Formula  Space group  Theory  Result
Ca2PtAl3 intermetallic  P6_3/mmc  r²SCAN  interband ε2 (3 eV) 13; interband ε2 (5 eV) 6.4
Sr2Rh3Sb  P63/mmc  r²SCAN  absorption of a small sphere in water (400 to 700 nm) 20 μm²/μm³; absorption of a small sphere in water (700 to 1350 nm) 6.0 μm²/μm³
Ti2CrIr2CuAl2  P-4m2  r²SCAN  states at the Fermi level 0.24 per eV per atom
HfTi2NiIr2Al3  Amm2  r²SCAN  states at the Fermi level per eV per atom of its element (Hf 5d) 0.18; states at the Fermi level per eV per atom of its element (Ti 3d) 0.22; states at the Fermi level per eV per atom of its element (Ni 3d) 0.20; states at the Fermi level per eV per atom of its element (Ir 5d) 0.069; states at the Fermi level per eV per atom of its element (Al 3p) 0.12
CaRuAsF  P4/nmm  r²SCAN  field gradient's asymmetry (As) 0.00; quadrupole coupling size (As) 49.7 MHz; highest NQR line (As) 24.9 MHz; field gradient Vzz (F) -0.34 ×10²¹ V/m²; field gradient's asymmetry (F) 0.00
Tl2HgPaBr6  P1  r²SCAN+rVV10  mean Bader basin volume (Tl) 31.3 Å³; mean Bader basin volume (Hg) 41.7 Å³; mean Bader basin volume (Pa) 20.8 Å³; mean Bader basin volume (Br) 38.2 Å³
Ba3Al3N5 (barium aluminum nitride)  P-1  r²SCAN  hole mass (at 12° from c) 0.80 m_e; hole mass (at 8° from a) 3.0 m_e; hole mass (at 9° from the normal to the ac plane) 8.0 m_e
CoRuZnGe (cobalt ruthenium zinc germanide)  F-43m  r²SCAN  interband ε2 (0.5 eV) 35; interband ε2 (0.75 eV) 26; interband ε2 (1 eV) 24; interband ε2 (1.25 eV) 27; interband ε2 (1.5 eV) 32; interband ε2 (2 eV) 18
Na2SnBr5 (sodium tin bromide)  Cmcm  r²SCAN+rVV10  states at the Fermi level 0.23 per eV per atom
Ca3Cu2Sn3 intermetallic  Cmcm  r²SCAN  field gradient Vzz (Cu) 2.04 ×10²¹ V/m²; field gradient's asymmetry (Cu) 0.54; quadrupole coupling size (Cu) 10.9 MHz; highest NQR line (Cu) 5.69 MHz
TaFeRuZn intermetallic  F-43m  r²SCAN  electrons per atom (filled shells, Zn 3d) 9.9; band centre from the Fermi level (filled shells, Zn 3d) -7.15 eV
CuV4O11  Cm  r²SCAN  electrons per atom (filled shells, Cu 3d) 9.1; band centre from the valence band top (filled shells, Cu 3d) -2.13 eV; electrons per atom (filled shells, V 3d) 2.9; band centre from the valence band top (filled shells, V 3d) -3.86 eV; electrons per atom (filled shells, O 2p) 4.7; band centre from the valence band top (filled shells, O 2p) -3.01 eV
scandium oxide (Sc2O3)  Pna2_1  r²SCAN  distance to the next valence band 0.00 eV
Cu4P3Se4  P-1  r²SCAN  elastic constant (C24) -7.7 GPa; elastic constant (C25) -1.2 GPa; elastic constant (C26) 7.5 GPa; elastic constant (C34) -12.0 GPa; elastic constant (C35) -2.4 GPa; elastic constant (C36) 2.0 GPa
Ca9In3N2 (calcium indium nitride)  P-3m1  r²SCAN  elastic constant (C11) 84.8 GPa; elastic constant (C12) 19.1 GPa; elastic constant (C13) 12.7 GPa; elastic constant (C33) 88.6 GPa; elastic constant (C44) 26.9 GPa; elastic constant (C14) -4.6 GPa
β-Li2TiO3  C2/c  r²SCAN  gap slope with pressure -8.0 meV/GPa; calculated gap slope with log volume 0.94 eV; calculated least direct gap slope with log volume 0.11 eV; hydrostatic bulk modulus 117 GPa